Crystal & Case & Theory & Remark & Result \\
\hline
otherwise H-covered Si(001)-2×1 & reaction PH2C(CH3)3(g) → PH2* + C(CH3)3* (dissociative adsorption) at neighbouring atoms of two dimers in one row (bare Si and bare Si), 2.36 nm² cell & rev-vdW-DF2//r²SCAN+rVV10 & not checked against measurements & adsorption energy before reaction (negative if bound) -1.61 eV; reaction energy (from the separated reactants to the product) -2.74 eV \\
α-quartz SiO$_{2}$(10$\bar{1}$0) surface with 7.6 vicinal Si-OH groups per nm² & etch step (*O)3Si(OH) + HCl(g) → (*O)2SiCl(OH) + *OH (HCl breaking the Si-O back bond), 1.31 nm² cell & rev-vdW-DF2//r²SCAN+rVV10 & not checked against measurements & adsorption energy before reaction (negative if bound) -0.38 eV; reaction energy (from the separated reactants to the product) 1.08 eV; reaction energy (from the separated reactants to the product, at the best site found) 0.38 eV \\
hydroxylated monoclinic HfO$_{2}$($\bar{1}$11) surface with terminal and bridging OH densities of 2.3 and 2.3 nm⁻², respectively & reaction O-H* + SiMe3(NHSiMe3) → O-SiMe3* + SiMe3(NH2) (first ligand exchange), 1.31 nm² cell & r²SCAN+rVV10 & not checked against measurements; a more strongly bound state lies off this path & adsorption energy before reaction (negative if bound) -1.16 eV \\
hydroxylated rutile SnO$_{2}$(110) with 4.7 terminal OH and 4.7 bridging OH per nm² & reaction O-H* + Ga(NMe2)3 → O-Ga(NMe2)2* + HNMe2 (first ligand exchange), 1.29 nm² cell & RPBE//r²SCAN+rVV10 & not checked against measurements; charge probably enters the slab's conduction band, so it's sensitive to the k-mesh and method; sensitive to the slab's thickness & adsorption energy before reaction (negative if bound) 0.14 eV \\
single-layer h-BN & reaction NH3 → NH2* + H* (dissociative adsorption), 1.35 nm² cell & RPBE//r²SCAN+rVV10 & not checked against measurements & adsorption energy before reaction (negative if bound) 0.07 eV; reaction energy (from the separated reactants to the product) 1.88 eV \\
(100) LiF & ligand transfer F* + Sn(CH3)4 → CH3* + SnF(CH3)3, which hands CH3 to a top Li atom (originally bonded to 5 F), 1.18 nm² cell & HSE06-D3(BJ)//r²SCAN+rVV10 & not checked against measurements & adsorption energy before reaction (negative if bound) -0.64 eV; reaction energy (from the separated reactants to the separated products) 2.43 eV; reaction energy (from the separated reactants to the adsorbed products, before desorption) 1.83 eV; desorption energy of the gaseous product 0.60 eV \\
GaAs(110), with one OH on each top Ga and one H on each top As & reaction O-H* + AlMe3 → O-AlMe2* + CH4 (first ligand exchange), 1.35 nm² cell & rev-vdW-DF2//r²SCAN+rVV10 & not checked against measurements & adsorption energy before reaction (negative if bound) -1.39 eV; reaction energy (from the separated reactants to the separated products) -2.51 eV; reaction energy (from the separated reactants to the adsorbed products, before desorption) -2.69 eV; desorption energy of the gaseous product 0.18 eV \\
β-phase Si$_{3}$N$_{4}$ (10$\bar{1}$0) surface functionalized with NH$_{2}$ at 4.5 groups/nm² and NH at 4.5 groups/nm² & etch step (*N)3Si(NH2) + HCl(g) → (*N)3SiCl + NH3(g) (HCl replacing NH2), 1.32 nm² cell & r²SCAN+rVV10 & not checked against measurements; a proton is already shared or passed in the adsorbed state & adsorption energy before reaction (negative if bound) -1.52 eV \\
hydroxylated monoclinic ZrO$_{2}$($\bar{1}$11) with 2.3 terminal OH, 2.3 bridging OH and 2.3 H$_{2}$O per nm² & reaction O-H* + Ti(NMe2)4 → O-Ti(NMe2)3* + HNMe2 (first ligand exchange), 1.33 nm² cell & rev-vdW-DF2//r²SCAN+rVV10 & not checked against measurements & adsorption energy before reaction (negative if bound) -0.82 eV; reaction energy (from the separated reactants to the separated products) -1.07 eV; reaction energy (from the separated reactants to the separated products, at the best site found) -1.76 eV; reaction energy (from the separated reactants to the adsorbed products, before desorption) -1.07 eV; desorption energy of the gaseous product 0.00 eV \\
hydroxylated α-Al$_{2}$O$_{3}$(0001) surface bearing 15.3 bridging OH per nm² & reaction OH* + H2O2 → OOH* + H2O (surface group's replacement), 1.37 nm² cell & RPBE//r²SCAN+rVV10 & not checked against measurements & adsorption energy before reaction (negative if bound) -0.33 eV; reaction energy (from the separated reactants to the separated products, at the best site found) -0.10 eV \\
Ge(111), with one H on each top Ge atom & etch step (*Ge)3Ge• + BCl3(g) → (*Ge)3GeCl + BCl2(g) (the dangling bond taking Cl from BCl3), 1.25 nm² cell & HSE06-D3(BJ)//r²SCAN+rVV10 & not checked against measurements; a state is metallic, and so sensitive to the k-mesh; its electronic state is in doubt & adsorption energy before reaction (negative if bound) -0.61 eV \\
O-precovered W(110) (0.5 ML, 3-fold hollows, 2×1 overlayer) & reaction H2S → SH* + H* (dissociative adsorption), 1.13 nm² cell & rev-vdW-DF2//r²SCAN+rVV10 & not checked against measurements & adsorption energy before reaction (negative if bound) -0.70 eV; reaction energy (from the separated reactants to the product) -1.87 eV; reaction energy (from the separated reactants to the product, at the best site found) -1.93 eV \\
hydroxylated β-Ga$_{2}$O$_{3}$ substrate, (010) face, OH site density 5.8 nm^-2 (terminal) and 5.8 nm^-2 (bridging) & reaction O-H* + In(acac)3 → O-In(acac)2* + Hacac (first ligand exchange), 1.37 nm² cell & RPBE//r²SCAN+rVV10 & not checked against measurements; a bond of the adsorbed molecule has already changed & adsorption energy before reaction (negative if bound) 1.41 eV \\
hydroxylated wurtzite ZnO(10$\bar{1}$0) with 3.0 terminal OH, 3.0 bridging OH and 3.0 H$_{2}$O per nm² & reaction O-H* + SiCl4 → O-SiCl3* + HCl (first ligand exchange), 1.34 nm² cell & RPBE//r²SCAN+rVV10 & not checked against measurements & adsorption energy before reaction (negative if bound) 0.67 eV; reaction energy (from the separated reactants to the separated products, at the best site found) -0.11 eV; reaction energy (from the separated reactants to the adsorbed products, before desorption) 1.53 eV \\
diamond(100)-(2×1), with one H on each dimer atom & etch step (*C)2(*CH)CH + H2O(g) → (*C)2CH(OH) + *CH2 (H2O breaking the C-C dimer bond), 1.01 nm² cell & HSE06-D3(BJ)//r²SCAN+rVV10 & not checked against measurements & adsorption energy before reaction (negative if bound) -0.12 eV; reaction energy (from the separated reactants to the product) 1.68 eV \\
pristine rutile TiO$_{2}$(110) & ligand transfer O* + Htfac → O-H* + tfac* (tfac = trifluoroacetylacetonate), which hands tfac to a top Ti atom (originally bonded to 5 O), 1.15 nm² cell & rev-vdW-DF2//r²SCAN+rVV10 & not checked against measurements; sensitive to the slab's thickness & adsorption energy before reaction (negative if bound) -1.17 eV; reaction energy (from the separated reactants to the product) -1.76 eV \\
(111) CdF$_{2}$ & ligand transfer F* + SiHCl(CH3)2 → Cl* + SiHF(CH3)2, which hands Cl to a top Cd atom (originally bonded to 7 F), 1.50 nm² cell & rev-vdW-DF2//r²SCAN+rVV10 & not checked against measurements & adsorption energy before reaction (negative if bound) -0.41 eV; reaction energy (from the separated reactants to the separated products) -1.09 eV; reaction energy (from the separated reactants to the adsorbed products, before desorption) -1.40 eV; desorption energy of the gaseous product 0.31 eV \\
AlN(10$\bar{1}$0) with each surface Al terminated by one F and each surface N by one H & etch step *Al + *NH2 + HF(g) → *Al-F + NH3(g) (HF turning NH2 into NH3; once the site has reacted with 1 HF), 0.93 nm² cell & RPBE//r²SCAN+rVV10 & not checked against measurements & adsorption energy before reaction (negative if bound) -0.18 eV; reaction energy (from the separated reactants to the separated products) -1.22 eV; reaction energy (from the separated reactants to the adsorbed products, before desorption) -1.70 eV; desorption energy of the gaseous product 0.48 eV \\
InN(0001) with H background coverage around the reaction site & reaction InCH3(g) + NH2* → NH(InH(CH3))* (insertion in a surface bond) at a surface In atom, H on three top atoms in four, a neighbouring In bears H, 1.30 nm² cell & HSE06-D3(BJ)//r²SCAN+rVV10 & not checked against measurements; the surface rearranged as it relaxed & adsorption energy before reaction (negative if bound) -2.71 eV; reaction energy (from the separated reactants to the product) -1.06 eV \\
MgO(100) surface without adsorbates & reaction H2O → OH* + H* (dissociative adsorption), 1.41 nm² cell & ωB97M-V//r²SCAN+rVV10 & not checked against measurements & adsorption energy before reaction (negative if bound) -0.58 eV \\
bare InAs(110) & reaction In(CH3)3(g) → In(CH3)2* + CH3* (dissociative adsorption; In(CH3)2 goes to the As atom and CH3 to the In atom) at two bonded surface atoms (bare In and bare As), 1.57 nm² cell & r²SCAN+rVV10 & not checked against measurements & adsorption energy before reaction (negative if bound) -1.26 eV; reaction energy (from the separated reactants to the product) -1.51 eV \\
H-terminated 4H-SiC(0001) (one H per surface Si atom) & etch step (*C)3Si• + HCl(g) → (*C)3SiCl + H(g) (the dangling bond taking Cl from HCl), 0.98 nm² cell & rev-vdW-DF2//r²SCAN+rVV10 & not checked against measurements; on the hexagonally stacked one of this polytype's two terraces & adsorption energy before reaction (negative if bound) -0.15 eV; reaction energy (from the separated reactants to the separated products) -0.13 eV; reaction energy (from the separated reactants to the adsorbed products, before desorption) -0.17 eV; desorption energy of the gaseous product 0.03 eV \\
amorphous InGaZnO$_{4}$ surface with an OH density of 6.9 nm⁻² & reaction O-SiH2Cl* + H2O → O-SiH2(OH)* + HCl (co-reactant's ligand exchange; following O-H* + SiH2Cl2 → O-SiH2Cl* + HCl; the grafted Si is bonded to one O of the surface), 1.16 nm² cell & HSE06-D3(BJ)//r²SCAN+rVV10 & not checked against measurements; one patch of a glass that a learned potential made & adsorption energy before reaction (negative if bound) -0.73 eV; reaction energy (from the separated reactants to the separated products, at the best site found) -0.09 eV \\
amorphous-phase AlOF & ligand transfer F* + Si(CH3)3(NMe2) → NMe2* + SiF(CH3)3, which hands NMe2 to a top Al atom (originally bonded to 4 F and 2 O), 1.39 nm² cell & r²SCAN+rVV10 & not checked against measurements; one site of one small amorphous model; the starting site has a lower form & adsorption energy before reaction (negative if bound) -0.74 eV; reaction energy (from the separated reactants to the separated products) -0.36 eV; reaction energy (from the separated reactants to the adsorbed products, before desorption) -1.54 eV; desorption energy of the gaseous product 1.18 eV \\